First-principles data

At the DFT (r2SCAN) level, monoclinic C4GaO4Sc3Y4 (Pm, #6) (remark: doubtful) shows a hole mass (harmonic mean over directions) of 1.102 m_e.
According to hybrid DFT (HSE06), monoclinic AsAu2O8P (C2, #5) has a hole mass (harmonic mean over directions) of 2.400 m_e and an energy of mixing from AuPO4 and AuAsO4 in the C2/c structure of 4.561 meV/atom.
At the optPBE-vdW level, hexagonal PRbZn (P63/mmc, #194) shows a hole mass (harmonic mean over directions) of 0.167 m_e.
At the DFT (PBEsol) level, monoclinic CrLaN4Y (P21/m, #11) shows a hole mass (harmonic mean over directions) of 1.405 m_e, a shear modulus (Hill average) of 31.55 GPa, a Young's modulus (Hill average) of 86.39 GPa, a Poisson's ratio (Hill average) of 0.369 and a longitudinal speed of sound in a polycrystal of 5.173 km/s.
According to DFT (r2SCAN), monoclinic Al2BaNb2O10Sr (C2, #5) has a hole mass (harmonic mean over directions) of 2.201 m_e and an energy of mixing from SrAlNbO5 and BaAlNbO5 in the C2/c structure of -0.770 meV/atom.
At the r²SCAN+rVV10 level, a sheet of monoclinic In4SSe3 (P2/m, #10) (2 ML) shows a hole mass (harmonic mean over directions) of 4.305 m_e.
At the DFT-LDA level, trigonal Br6InSnY (P312, #149) shows a hole mass (harmonic mean over directions) of 1.138 m_e.
According to HISS, monoclinic BaCuSbSe3 (P21/m, #11) (remark: doubtful) has a hole mass (harmonic mean over directions) of 1.068 m_e.
At the DFT (PBEsol) level, Cu2InAlTe4 (I-42m) shows a hole mass (harmonic mean over directions) of 0.121 m_e, a shear modulus (Hill average) of 23.01 GPa, a Young's modulus (Hill average) of 60.52 GPa, an elastic constant C11 of 73.19 GPa, an elastic constant C12 of 44.95 GPa and an elastic constant C13 of 44.82 GPa.
At the DFT (PBEsol) level, monoclinic C2S5SeTl4 (C2, #5) shows a hole mass (harmonic mean over directions) of 1.189 m_e and an energy of mixing from Tl2CS3 and Tl2CSe3 in the C2/c structure of -1.559 meV/atom.
According to optB88-vdW, Cu2HfSe2Te (C2/m) has a hole mass (harmonic mean over directions) of 0.277 m_e.
According to DFT (r2SCAN), monoclinic Ca3Cd4P6Sr (Cm, #8) has a hole mass (harmonic mean over directions) of 0.374 m_e and an energy of mixing from Sr2Cd2P3 and Ca2Cd2P3 in the C2/m structure of 0.074 meV/atom.